Q: What does r2SCAN meta-GGA give for monoclinic β-Ga2O3 (C2/m) with 1.67% of the Ga atoms replaced by Ta (6.3×10²⁰ cm⁻³) (periodic array of neutral dopants, site beside 6 O, at the undoped r2SCAN lattice, no spin-orbit coupling) (remark: not checked against measurements)?
A: The Fermi level relative to the conduction band minimum in the rigid-band model of the undoped host with the same number of electrons is 0.838 eV and the g(EF) of the undoped host in the rigid-band model at equal electron concentration is 1.4e+21 per eV per cm³.

Task: estimate the TASK on r²SCAN geometries result for Si-doped ZnO (P63mc, 6.25% of Zn sites substituted, 2.6×10²¹ cm⁻³) (periodic array of neutral dopants, at the undoped r2SCAN lattice, no spin-orbit coupling) (remark: not checked against measurements).
Answer: Fermi level relative to the conduction band minimum in the rigid-band model of the undoped host with the same number of electrons 2.375 eV and g(EF) of the undoped host in the rigid-band model at equal electron concentration 4.8e+21 per eV per cm³

Task: estimate the LAK on r²SCAN geometries result for heavily doped InGaZnO4 (R3m) in which 3.1×10²¹ tungsten atoms per cm³ replace 25% of the indium atoms (crystal with Ga and Zn in separate layers, periodic array of neutral dopants, at the undoped r2SCAN lattice, no spin-orbit coupling) (remark: not checked against measurements; dopant states pin the Fermi level, so the carrier count is an estimate).
Answer: Fermi energy EF above the conduction-band minimum (CBM) 0.691 eV

Q: What does r2SCAN meta-GGA give for 1.5×10²¹ cm⁻³ As-doped Si3Ge (P-4m2 host, Ge-site dopant fraction 12.5%) (ordered alloy, periodic array of neutral dopants, at the undoped r2SCAN lattice, no spin-orbit coupling) (remark: not checked against measurements)?
A: The Fermi level relative to the conduction band minimum in the rigid-band model of the undoped host with the same number of electrons is 0.539 eV and the g(EF) of the undoped host in the rigid-band model at equal electron concentration is 7e+21 per eV per cm³.

Q: What does LAK on r²SCAN geometries give for heavily doped InGaZnO4 (R3m) in which 3.1×10²¹ hafnium atoms per cm³ replace 25% of the zinc atoms (crystal with Ga and Zn in separate layers, periodic array of neutral dopants, at the undoped r2SCAN lattice, no spin-orbit coupling) (remark: not checked against measurements)?
A: The Fermi level relative to the conduction band minimum in the rigid-band model of the undoped host with the same number of electrons is 2.663 eV and the g(EF) of the undoped host in the rigid-band model at equal electron concentration is 5.5e+21 per eV per cm³.

Q: What does r2SCAN meta-GGA give for ZnO (P63mc) with In on 2.08% of the Zn sites (8.8×10²⁰ cm⁻³) (periodic array of neutral dopants, at the undoped r2SCAN lattice, no spin-orbit coupling) (remark: not checked against measurements)?
A: The Fermi level relative to the conduction band minimum in the rigid-band model of the undoped host with the same number of electrons is 1.060 eV and the g(EF) of the undoped host in the rigid-band model at equal electron concentration is 1.7e+21 per eV per cm³.

Q: What does TASK on r²SCAN geometries give for I-doped ZnO (P63mc, 6.25% of O sites substituted, 2.6×10²¹ cm⁻³) (periodic array of neutral dopants, at the undoped r2SCAN lattice, no spin-orbit coupling) (remark: not checked against measurements)?
A: The Fermi level relative to the conduction band minimum in the rigid-band model of the undoped host with the same number of electrons is 1.711 eV and the g(EF) of the undoped host in the rigid-band model at equal electron concentration is 3.2e+21 per eV per cm³.

Task: estimate the LAK on r²SCAN geometries result for F-43m InAs with [Te_As] = 1.1×10²¹ cm⁻³ (6.25% of As sites) (periodic array of neutral dopants, at the undoped r2SCAN+rVV10 lattice, no spin-orbit coupling) (remark: not checked against measurements; the sampled k-points may miss some valleys).
Answer: Fermi energy EF above the conduction-band minimum (CBM) 1.285 eV

Task: estimate the HSE06 on r²SCAN geometries result for Cl-doped β-Ga2O3 (C2/m, 2.78% of O sites substituted, 1.6×10²¹ cm⁻³) (periodic array of neutral dopants, site beside 3 Ga (1 of them tetrahedral), at the undoped r2SCAN lattice, site symmetry m, no spin-orbit coupling) (remark: not checked against measurements).
Answer: EF − E_CBM of the pure host at equal electron concentration with a homogeneous compensating background charge 1.434 eV

Q: What does HSE06 on r²SCAN geometries give for β-Ga2O3 (C2/m) with Sn on 2.5% of the Ga sites (9.5×10²⁰ cm⁻³) (periodic array of neutral dopants, site beside 6 O, at the undoped r2SCAN lattice, no spin-orbit coupling) (remark: not checked against measurements)?
A: The EF − E_CBM of the pure host at equal electron concentration with a homogeneous compensating background charge is 1.071 eV.

Task: estimate the r2SCAN meta-GGA result for crystalline silicon (Fd-3m) with 9.2×10²⁰ cm⁻³ of tellurium impurities occupying 1.85% of the lattice sites (periodic array of neutral dopants, at the undoped r2SCAN lattice, no spin-orbit coupling) (remark: not checked against measurements).
Answer: EF − E_CBM of the pure host at equal electron concentration with a homogeneous compensating background charge 0.383 eV

Task: estimate the HSE06 on r²SCAN geometries result for heavily doped InGaZnO4 (R3m) in which 1.4×10²¹ niobium atoms per cm³ replace 11.1% of the indium atoms (crystal with Ga and Zn in separate layers, periodic array of neutral dopants, at the undoped r2SCAN lattice, site symmetry m, no spin-orbit coupling) (remark: not checked against measurements; another form is close in energy, and other methods may prefer it).
Answer: Fermi level relative to the conduction band minimum in the rigid-band model of the undoped host with the same number of electrons 1.329 eV and g(EF) of the undoped host in the rigid-band model at equal electron concentration 2e+21 per eV per cm³